According to HSE06, β-BeO (+2% axial strain in the [110] direction) has a mean transverse strain of -0.355 %.
At the r²SCAN level, Ga2PSb (P3m1) (-1% uniaxial strain along [1-100]) shows a mean transverse strain of 0.213 %.
At the r2SCAN+D3(BJ) level, TiPt2Se4Te2 (No. 164) (+2% axial strain in the [11-20] direction) shows a mean transverse strain of -0.759 %.
At the r²SCAN level, Al4AsSb3 (P3m1) (+1.5% uniaxial strain along [0001]) shows a mean transverse strain of -0.274 %.
At the r²SCAN level, MgCd2S3 (No. 119) (+0.5% axial strain in the [001] direction) shows a mean transverse strain of -0.208 %.
At the r²SCAN level, fct CoPt (-1% axial strain in the [001] direction) shows a mean transverse strain of 0.303 %.
According to PBEsol, Cs2Bi2O5 (P1) (-0.75% uniaxial strain along [100]) has a mean transverse strain of 0.633 %.
According to r²SCAN, ilmenite CdSnO3 (-1.5% axial strain in the [11-20] direction) has a mean transverse strain of 0.571 %.
At the r²SCAN level, PdCu4 (I4/m) (+0.75% uniaxial strain along [001]) shows a mean transverse strain of -0.313 %.
According to r²SCAN, B2NP (P-4m2) (-2% uniaxial strain along [001]) has a mean transverse strain of 0.423 %.
According to r²SCAN, SrCu (R-3m) (-2% uniaxial strain along [0001]) has a mean transverse strain of 0.289 %.
At the r²SCAN level, chalcopyrite CuBSe2 (-3% axial strain in the [110] direction) shows a mean transverse strain of 0.784 %.
At the HSE06 level, MgCdTe2 (No. 160) (-1% axial strain in the [0001] direction) shows a mean transverse strain of 0.282 %.
At the r²SCAN level, MnCo3Ga4 (No. 123) (+2% axial strain in the [001] direction) shows a mean transverse strain of 0.090 %.
At the PBEsol level, AlB2-type ScB2 (-1.5% axial strain in the [0001] direction) shows a mean transverse strain of 0.205 %.
At the PBEsol level, TaVIr6Al4 (No. 139) (-1.2% axial strain in the [001] direction) shows a mean transverse strain of 0.402 %.
At the r²SCAN level, Ni3In (P63/mmc) (-0.8% uniaxial strain along [1-100]) shows a mean transverse strain of 0.262 %.
At the r²SCAN level, Zr4CdGa (I422) (-1% uniaxial strain along [110]) shows a mean transverse strain of 0.382 %.
According to r²SCAN, delafossite PdCoO2 (+0.5% axial strain in the [0001] direction) has a mean transverse strain of -0.142 %.
According to PBEsol, ZnZrF6 (R-3) (-1.6% uniaxial strain along [0001]) has a mean transverse strain of 0.645 %.
At the r2SCAN+D3(BJ) level, 2H-WS2 (P63/mmc) (-3% uniaxial strain along [1-100]) shows a mean transverse strain of 0.575 %.
According to r²SCAN, Ta2MoN3 (No. 155) (-1% axial strain in the [0001] direction) has a mean transverse strain of 0.246 %.
At the r2SCAN+D3(BJ) level, WMoS4 (No. 187) (-3% axial strain in the [11-20] direction) shows a mean transverse strain of 0.561 %.
According to r²SCAN, Cd2SeTe (No. 160) (-2% axial strain in the [0001] direction) has a mean transverse strain of 0.614 %.
At the r²SCAN level, Pt2AgAu5 (I4/mmm) (-2% uniaxial strain along [110]) shows a mean transverse strain of 0.932 %.
According to r²SCAN, Na3In2GaO6 (No. 162) (+1% axial strain in the [0001] direction) has a mean transverse strain of -0.050 %.
According to r²SCAN, Si3Ge2Sn (No. 119) (-2.4% axial strain in the [001] direction) has a mean transverse strain of 0.696 %.
At the r²SCAN level, Hf6NiGe2 (P-62m) (-0.5% uniaxial strain along [0001]) shows a mean transverse strain of 0.170 %.
According to PBEsol, Fe2CuAl3 (P4/mmm) (-1.5% uniaxial strain along [110]) has a mean transverse strain of 0.432 %.
At the r²SCAN level, Ba2IrO4 (No. 139) (-1% axial strain in the [110] direction) shows a mean transverse strain of 0.317 %.
At the r²SCAN level, Y2ZnIn (P4/mmm) (-2.4% uniaxial strain along [001]) shows a mean transverse strain of 0.851 %.
According to r²SCAN, tetragonal perovskite SrRuO3 (No. 140) (-1% axial strain in the [001] direction) has a mean transverse strain of 0.308 %.